Calculated properties

Y2HfSe5 in Pnma, orthorhombic by HSE06 => calculated band gap 1.63 eV
Mn3Cr4CmO12 in Im-3, cubic by HSE06 => calculated band gap 3.13 eV
K4ZrTe4 in P4_2/nmc, tetragonal by r2SCAN+rVV10 => calculated band gap 2.45 eV
NiMn2O6 in P-31m, trigonal by r2SCAN+U+rVV10 => calculated band gap 1.48 eV
PdPt2Te2 in P-1, triclinic by HSE06 => calculated band gap 0.00 eV
NiInZrS3 in P-1, triclinic by r²SCAN => calculated band gap 0.00 eV
SrAgSbSe3 in P2_1/m, monoclinic by r2SCAN+rVV10 => calculated band gap 0.90 eV
Na3HoSi2O7 in P6_3/m, hexagonal by r²SCAN (remark: 4f levels left out) => calculated band gap 4.62 eV